DFT results

- an O vacancy in amorphous Ga-Zn oxide (Ga:Zn = 5:1), 174-atom sample no. 4: r2SCAN + transition-state theory (remark: a learned potential made the glass; not checked against measurements) lg(D / cm² s⁻¹) at 100 °C, Fermi level at E$_{C}$, with trapping at charge 0 -31.9, lg(D / cm² s⁻¹) at 200 °C, Fermi level at E$_{C}$, with trapping at charge 0 -25.1, lg(D / cm² s⁻¹) at 300 °C, Fermi level at E$_{C}$, with trapping at charge 0 -20.7, lg(D / cm² s⁻¹) at 400 °C, Fermi level at E$_{C}$, with trapping at charge 0 -17.6
- CHCHCHCHCHO(ads) → CHCHCHCCHO(ads) + H(ads) on the Ir(111) surface: rev-vdW-DF2 transition-state C–H bond length for the bond being broken 1.42 Å, abs(ν$_{imag}$) at the TS, rigid slab 642 cm^-1, net QTAIM charge on the adsorbate in the transition state -0.69 e, zero-point energy correction to the forward activation energy -0.17 eV
- single gas-phase pair of neutral Re atoms, lowest electronic state found, relative to the separate atoms: scalar-relativistic Hartree-Fock (remark: not checked against measurements; lacks spin-orbit coupling, which matters here) interatomic potential energy U(r) at r = 1.1 Å 170.4 eV, interatomic potential energy U(r) at r = 1.2 Å 104.4 eV, interatomic potential energy U(r) at r = 1.3 Å 64.63 eV, interatomic potential energy U(r) at r = 1.4 Å 39.91 eV, interatomic potential energy U(r) at r = 1.5 Å 25.14 eV, interatomic potential energy U(r) at r = 1.6 Å 16.34 eV
- a-In-Ga-O (cation ratio In:Ga = 1:1), In atom (neighbours O at 2.06, 2.12, 2.17, 2.19, 2.30 and 2.45 Å; nearest metal In at 3.16 Å; 5.32 Å from the defect) at an O vacancy (charge +1; the missing O was bonded to 2 In and 1 Ga; nearest metals In at 2.0 Å, Ga at 3.1 Å, In at 3.1 Å, Ga at 3.2 Å and Ga at 3.2 Å): DFT-r2SCAN (remark: a learned potential made the glass; this form is never the stable one in HSE06) s-orbital spin population in the atom's PAW sphere 0.002 electrons, on-site p spin magnetisation within the PAW radius 0.000 electrons, local d spin magnetization in the PAW sphere 0.000 electrons
- monoclinic Hf$_{0.5}$Zr$_{0.5}$O$_{2}$ (P21/c) alloyed with Ge at 6.25% of the metal sites, clamped to the polar phase's (001) plane at +2% biaxial strain, in its own lowest orientation, one quasi-random Hf15Zr15Ge2O64 cell: r2SCAN+rVV10 (remark: not checked against measurements) shortest lattice parameter of the pseudocubic cell 5.098 Å, b$_{pc}$ (a$_{pc}$ ≤ b$_{pc}$ ≤ c$_{pc}$) 5.118 Å, longest edge of the pseudocubic cell 5.383 Å
- the gas-phase dissociative ionization e⁻ + Si3H8 → SiH(SiH3)2⁺ + H + 2 e⁻: ωB97M-V//ωB97X-D3(BJ) (remark: not checked against measurements) E$_{th}$ (thermochemical, 0 K) 10.94 eV
- atomic H on the Cu(111) surface, 2.0 H atoms/nm², most stable site: RPBE on rescaled rev-vdW-DF2 geometries (remark: the same calculation in rev-vdW-DF2 missed its lab check on pure metals) dissociative adsorption energy of gaseous H$_{2}$ per H atom (negative for exothermic adsorption) -0.07 eV
- TiN(001)/a-HfO$_{2}$/TiN(001) MIM structure with 5.2 added oxygen atoms per nm², Ti atom (bonded to 5 O at 1.77 to 2.49 Å and 1 N at 2.23 Å; bonded to the added O; 2.0 Å into the amorphous HfO2 from the electrode's outer plane) at interstitial O (1.5 Å into the amorphous HfO2 from the electrode's outer plane) in a stack: DFT-r2SCAN (remark: one small model of the interface; the stack has a lower, rebuilt form; includes a wider rearrangement of the stack; atoms move off their sites) q$_{Bader}$(Ti) in the ground state 2.26 e, electron gain Δn at the core-hole site (bands within ~1 eV of E$_{F}$) 0.87
- a-Ga-Zn-O (Ga:Zn = 1:5) containing an O_i defect, at a site where it rests at charge 0 as a peroxide ion, with O bonded to Zn at 2.01 Å, Zn at 2.05 Å, Zn at 2.08 Å, and O bonded to Zn at 2.00 Å, Zn at 2.14 Å, Fermi level at the conduction band minimum, against ½O2: DD-PBE0 (remark: a learned potential made the glass; not checked against measurements, and a related check on crystals missed; one site in one model; includes a lasting rearrangement of the glass) defect formation energy E^f[X^q] for q = -2 -2.49 eV
- tetragonal (P42/nmc) Hf0.5Zr0.5O2 with Sr on 3.12% of the cation sites and compensating vacancies on 1.56% of the O sites, clamped to the polar phase's (001) plane at -2% biaxial strain, in its own lowest orientation, one quasi-random Zr16Hf15SrO63 cell: DFT (LDA) (remark: not checked against measurements) orientationally averaged ε$_{∞}$ 5.35
- antipolar orthorhombic (Pbca) ZrO2 with Mg on 3.12% of the cation sites and compensating vacancies on 1.56% of the O sites, clamped to the polar phase's (111) plane at -1% biaxial strain, in its own lowest orientation, one quasi-random Zr31MgO63 cell: DFT (LDA) (remark: not checked against measurements) shortest lattice parameter of the pseudocubic cell 4.979 Å, b$_{pc}$ (a$_{pc}$ ≤ b$_{pc}$ ≤ c$_{pc}$) 5.025 Å, longest edge of the pseudocubic cell 5.189 Å
- β-Si$_{3}$N$_{4}$(0001) surface terminated with 6.0 NH$_{2}$ and 6.0 NH per nm², loss peak (mostly the Mo-N stretch of N bonded to Mo and Si) in the infrared difference spectrum (after less before, reacting groups only, field normal to the surface, 20 cm-1 line width) of the step N-MoF5* + N2H4 → N-MoF4(NHNH2)* + HF (earlier: MoF6 binds at N-H and loses F as HF; one surface proton had also moved), 1.5 nm² cell: r2SCAN+rVV10 (remark: not checked against measurements; the product may have lower forms) IR int. loss (normalized per cell, height-matched single line) 170 km/mol